We ran rev-vdW-DF2 on the band of the O-H stretch of hydrogen-bonded OH bonded to two Al (the lower in wavenumber of 2 such; one mode per cell) at the reacting site after the step O-H* + O-MoF5* → (O)2MoF4* + HF (earlier: MoF6 binds at O-H and loses F as HF) on hydroxylated α-Al2O3(0001), with 15.3 bridging OH per nm² (1.4 nm² cell) (remark: such values missed their lab check in r2SCAN+rVV10; the product may have lower forms) and found that its harmonic frequency ω is 3434 cm^-1.